First-principles data

Within DFT-HSE06, the Hf-Hf pair (Hf_Si–Hf_Si) in beta-silicon nitride [P6_3/m, hexagonal] (charge -1, spin 1/2, about C1 symmetry, nucleus: Si with 4 N at 1.66 to 1.74 Å, 3.06 Å from the atom with the most spin) (remark: the isotropic part lacks core polarization) is found to have a ²⁹Si principal hyperfine coupling constant (smallest in magnitude) of -42.7 MHz, a ²⁹Si hyperfine parameter A_2 (principal values ordered by magnitude) of -42.8 MHz and a ²⁹Si A-tensor eigenvalue of greatest magnitude of -49.7 MHz.

Within DFT-HSE06, the vacancy-Si pair (v_O–Si_Y) in C-type yttrium oxide (charge 0, spin 1/2, on the Y site with 6 O at a mean 2.28 Å, about C1 symmetry, nucleus: Si with 2 O at 1.68 to 1.69 Å, part of the defect and with the most spin) (remark: this charge is never the stable one; the isotropic part lacks core polarization) is found to have a ²⁹Si principal hyperfine coupling constant (smallest in magnitude) of -65.3 MHz, a ²⁹Si hyperfine parameter A_2 (principal values ordered by magnitude) of 71.6 MHz and a ²⁹Si A-tensor eigenvalue of greatest magnitude of 81.0 MHz.

Within DFT-HSE06, Ni on the Si site in zinc blende SiGe (an ordered alloy, charge +1, spin 1/2, about C3v symmetry, nucleus: Si with 4 Ge at 2.39 to 2.41 Å, 3.94 Å from the atom with the most spin, mean of 3 alike) (remark: sensitive to the k-mesh; the isotropic part lacks core polarization) is found to have a ²⁹Si principal hyperfine coupling constant (smallest in magnitude) of -13.3 MHz, a ²⁹Si hyperfine parameter A_2 (principal values ordered by magnitude) of -14.3 MHz and a ²⁹Si A-tensor eigenvalue of greatest magnitude of -27.9 MHz.

Si on La's site next to interstitial O in hexagonal La2O3 [P-3m1] (charge +2, spin 1/2, about Cs symmetry, nucleus: Si with 4 O at 1.65 to 1.68 Å, part of the defect, 2.96 Å from the atom with the most spin) was studied in DFT-HSE06 (remark: the isotropic part lacks core polarization), where its ²⁹Si principal hyperfine coupling constant (smallest in magnitude) equals 0.50 MHz, its ²⁹Si hyperfine parameter A_2 (principal values ordered by magnitude) equals 1.73 MHz and its ²⁹Si A-tensor eigenvalue of greatest magnitude equals 1.76 MHz.

The S-N pair (S_C–N_C) in 4H-silicon carbide (4H polytype, charge 0, spin 1/2, on the hexagonal site of C and the quasi-cubic site of C, about Cs symmetry, nucleus: Si with 4 C at 1.88 to 1.90 Å, 2.75 Å from the atom with the most spin, mean of 2 alike) was studied in DFT-HSE06 (remark: probably depends on the cell's size; the isotropic part lacks core polarization), where its ²⁹Si principal hyperfine coupling constant (smallest in magnitude) equals -8.25 MHz, its ²⁹Si hyperfine parameter A_2 (principal values ordered by magnitude) equals -8.58 MHz and its ²⁹Si A-tensor eigenvalue of greatest magnitude equals -14.3 MHz.

Within DFT-HSE06, the Hf-B pair (Hf_Si–B_Si) in low quartz (silica) (charge 0, spin 1/2, about C1 symmetry, nucleus: Si with 4 O at 1.60 to 1.62 Å, 3.35 Å from the atom with the most spin) (remark: the isotropic part lacks core polarization) is found to have a ²⁹Si principal hyperfine coupling constant (smallest in magnitude) of -0.03 MHz, a ²⁹Si hyperfine parameter A_2 (principal values ordered by magnitude) of 0.83 MHz and a ²⁹Si A-tensor eigenvalue of greatest magnitude of 0.96 MHz.

Within DFT-HSE06, the vacancy-Si pair (v_Hf–Si_Hf) in zircon-type hafnium silicate (charge 0, spin 1, about C1 symmetry, nucleus: Si with 4 O at 1.60 to 1.70 Å, 4.42 Å from the atom with the most spin) (remark: the isotropic part lacks core polarization) is found to have a ²⁹Si principal hyperfine coupling constant (smallest in magnitude) of 15.2 MHz, a ²⁹Si hyperfine parameter A_2 (principal values ordered by magnitude) of 16.6 MHz and a ²⁹Si A-tensor eigenvalue of greatest magnitude of 17.0 MHz.

A substitutional W impurity in silicon (charge -1, spin 1/2, about D2d symmetry, nucleus: Si with 4 Si at 2.36 Å, 6.66 Å from the atom with the most spin, mean of 8 alike) was studied in DFT-HSE06 (remark: the isotropic part lacks core polarization), where its ²⁹Si principal hyperfine coupling constant (smallest in magnitude) equals 1.52 MHz, its ²⁹Si hyperfine parameter A_2 (principal values ordered by magnitude) equals 1.60 MHz and its ²⁹Si A-tensor eigenvalue of greatest magnitude equals 1.69 MHz.

The Si-Nb pair (Si_Zr–Nb_Zr) in m-zirconia (charge -1, spin 1, about C1 symmetry, nucleus: Si with 4 O at 1.65 to 1.69 Å, part of the defect, 3.6 Å from the atom with the most spin) was studied in DFT-HSE06 (remark: the isotropic part lacks core polarization), where its ²⁹Si principal hyperfine coupling constant (smallest in magnitude) equals -8.40 MHz, its ²⁹Si hyperfine parameter A_2 (principal values ordered by magnitude) equals -8.90 MHz and its ²⁹Si A-tensor eigenvalue of greatest magnitude equals -10.3 MHz.